| Compound | Symmetry | System | Method | Remark | Result |
|---|---|---|---|---|---|
| tetragonal ordered Ga0.5Al0.5Sb | I-42d | - | a fit to the RPA's screening (on r2SCAN's bands) | - | screening parameter μ 1.13 Å⁻¹ |
| trigonal Si2P2O | P-3m1 | - | BSE on r2SCAN | - | linear dichroism at the O 1s absorption edge 1.83 Mb; BSE core-exciton binding energy of the first O K-edge peak -1.3 eV |
| orthorhombic Cs2K2CuCdSnAs | Pmma | - | DFT-r2SCAN | - | G 6 GPa; Young's modulus 15 GPa |
| triclinic LiDy4MgHfTaO12 | P-1 | gap: G0W0 | derived from HSE06, and from the Bethe-Salpeter equation (on r2SCAN's bands, from G0W0's gap), with any spin-orbit correction | - | spin-orbit-corrected transition energy of the lowest dipole-allowed exciton 5.58 eV |
| rhombohedral Ba2CaAl2O6 | R-3m | - | DFT-r2SCAN | - | E_form -3.2 eV atom⁻¹ |
| monoclinic Sr2PaP3 | C2/c | - | r2SCAN+rVV10 | - | static εr 30 |
| Cd2SbAs | Pca21 | temperature: 600, bands: hse06, carriers: electrons, doping: 19 | r2SCAN's bands fitted to HSE06's (with spin-orbit coupling) | - | Eg of the adopted band structure in HSE06 with spin-orbit interaction 0.54 eV |
| trigonal CaGa4As4 | P-3m1 | - | DFT-r2SCAN | - | mass density 4.98 g/cc; energy relative to the most stable decomposition products 28 meV per atom; cohesive energy Ec 3.37 eV atom⁻¹ |
| orthorhombic Fe2Pt3Sn | Cmmm | - | DFT-r2SCAN | - | E_form -0.3 eV atom⁻¹ |
| rhombohedral Cu2SnS2Cl2 | R-3m | - | DFT-r2SCAN | - | bulk elastic modulus 30 GPa |
| orthorhombic YRuBeB | Pna21 | - | DFT-r2SCAN | - | G 95 GPa; Young's modulus 237 GPa |
| tetragonal CdP2(310) | I4122 | - | DFT-r2SCAN | - | γ_surf 0.8 J/m² |
| rhombohedral ErCuO2 | R-3m | - | r2SCAN+U | - | mass density 7.35 g/cc; energy relative to the most stable decomposition products 21 meV per atom |
| La4MgW8O27 | P-3c1 | - | DFT-r2SCAN | the magnetic order is undecided | magnetic moment 0.0 μB/atom |
| orthorhombic In16O17(108) | Amm2 | - | DFT-r2SCAN | may be polar | γ_surf 0.7 J/m² |
| monoclinic MgAl2HfN4 | Pc | - | HSEsol | - | calculated band-gap energy 4.8 eV |
| ZrSn2O6 | Pmn21 | - | DFT-r2SCAN | - | E_form -2.5 eV atom⁻¹ |
| tetragonal NiCu5Be2 | P4/mmm | - | DFT-r2SCAN | - | mass density 7.95 g/cc; energy relative to the most stable decomposition products 6 meV per atom; cohesive energy Ec 4.10 eV atom⁻¹; density of states at the Fermi level 0.31 per eV per atom |
| triclinic In2Te4S | P-1 | temperature: 300 | Boltzmann equation in PET-MAD, on a structure that the potential relaxed and DFT didn't | - | coherence fraction κC/κL at 300 K (MLIP, BTE) 7.00 %; relative contribution of four-phonon processes to the scattering of heat-carrying modes at 300 K, from the Boltzmann transport equation with a machine-learned potential 12.0 %; phonon mean free path at 50% cumulative lattice thermal conductivity at 300 K (BTE, machine-learning potential) 20.1 nm; κph(300 K) along a from Boltzmann transport with a machine-learned force field 0.80 W/m·K; κph,b (300 K, MLIP + BTE) 2.99 W/m·K; c-axis lattice thermal conductivity at 300 K from the Boltzmann transport equation with a machine-learned potential 0.49 W/m·K |
| PtS | P42/m | - | r2SCAN with the gap of HSE06, with independent particles | - | film extinction coefficient at 193 nm 1.88; thin-film refractive index (n) at λ = 193 nm 2.22 |
| trigonal Ta2V4O9 | P-3c1 | - | DFT-r2SCAN | - | mean sound velocity (Debye average) 3.46 km/s; maximum speed of sound in any direction 6.54 km/s; minimum sound velocity over all directions 2.77 km/s; longitudinal acoustic impedance of the polycrystalline aggregate 44.2 MRayl; minimum lattice thermal conductivity at 300 K (Cahill model) 1.17 W/m·K |
| TbTeF | P213 | - | DFT-r2SCAN | - | mass density 7.50 g/cc; energy relative to the most stable decomposition products 75 meV per atom |
| hexagonal Mn3Co3GeSiP | P-6 | - | DFT-r2SCAN | - | G 100 GPa; Young's modulus 254 GPa |
| Li5US5 | C2/m | - | DFT-r2SCAN | - | wavenumber of the lowest optical phonon at the Γ point 73 1/cm |
| PbBi2Te2S2 | R-3m | - | HSE06+D3 | - | volume 28 Å^3/atom |
| tetragonal Lu3Mg2GaTi2O12 | I41/acd | gap: G0W0 | r2SCAN with the gap of G0W0@r2SCAN, with independent particles | - | maximum principal long-wavelength index of refraction 1.90; E0 (Wemple-DiDomenico model) 11.3 eV |
| orthorhombic Ta8WOsSb2 | Pmm2 | - | r2SCAN+rVV10 | - | volume 18 Å^3/atom |
| monoclinic In2AlN3 | Cc | - | r2SCANh | - | ion-clamped dielectric constant 5.87; wavenumber of the lowest optical phonon at the Γ point 97 1/cm; highest Γ-point phonon frequency including LO–TO splitting 754 1/cm |
| orthorhombic Be2GeO4 | Pnnm | - | DFT-r2SCAN | - | G 143 GPa; Young's modulus 353 GPa |
| TaAu2 | P6/mmm | (21-30) surface | r2SCAN+rVV10 | - | γ_surf 2.2 J/m² |
| orthorhombic CsYMgS3 | Cmcm | - | r2SCAN+rVV10 | - | E_form -2.0 eV atom⁻¹ |
| monoclinic AgIr3O8 | P2 | - | DFT-r2SCAN | - | mass density 10.19 g/cc; energy relative to the most stable decomposition products 91 meV per atom; cohesive energy Ec 4.57 eV atom⁻¹; density of states at the Fermi level 0.54 per eV per atom |